Calculations on Cd3SeTe2 (P31m) with LDA yield a theoretical largest eigenvalue gap in the neighborhood of the Fermi level of 0.344 eV and a theoretical E_LUMO − E_HOMO of 0.344 eV.
With GGA-PBEsol, we obtain for the neutral S vacancy in a sheet of ZrS2 (with -0.75% equibiaxial in-plane strain applied to a 36-atom cell) a WF of 5.20 eV.